Formula & Symmetry & Case & Functional & Remark & Result \\
\hline
orthorhombic Ti$_{4}$N$_{3}$ & Cmmm & - & PET-MAD-S 1.6 (machine-learned potential) & - & cell volume per atom 10.7 Å3/atom \\
tetragonal MgCdS$_{2}$ & P4/mmm & at 3 GPa & HSE06 hybrid DFT & - & volume change -3.382 % \\
monoclinic FeCo$_{2}$Ge$_{4}$ & C2/m & biaxial ε$_{∥}$ = +1.6%, (001) plane & MACE-MPA-0 (machine-learned potential) & - & E$_{strain}$ 3.499 meV/atom; mean biaxial stress (tension positive) 2.311 GPa \\
tetragonal Sb$_{2}$CrO$_{2}$S$_{3}$ & I4/mmm & AFM stacking of FM (110) layers & HISS & doubtful: it includes the strain energy of another functional's geometry & E − E(FM start) 88.47 meV per Cr atom \\
orthorhombic Ti$_{2}$Pt$_{3}$ & Cmcm & - & PET-MAD-S 1.6 (machine-learned potential) & - & G$_{Hill}$ 51.54 GPa; E$_{Hill}$ 140.5 GPa; Poisson's ratio ν$_{H}$ in the Hill approximation 0.363; isotropic aggregate V$_{P}$ 4.077 km/s; polycrystalline shear wave velocity 1.892 km/s; elastic Debye temperature θ$_{D}$ 253.3 K \\
monoclinic La$_{2}$YIn$_{3}$Se$_{6}$ & C2/m & - & r2SCAN meta-GGA & - & mean bond length between the Se site and its 6 nearest neighbours 3.149 Å \\
monoclinic Sr$_{3}$Ca$_{3}$HfO$_{8}$ & C2/m & +1% [001] uniaxial strain & CHGNet 0.3.0 (machine-learned potential) & - & E$_{strain}$ 0.514 meV/atom; axial stress under uniaxial loading (tensile positive) 1.016 GPa \\
monoclinic Cu$_{2}$ZnSi$_{2}$ & C2/m & - & r2SCAN+D4 & - & DOS within ~0.2 eV of E$_{F}$ 0.281 states/eV per atom \\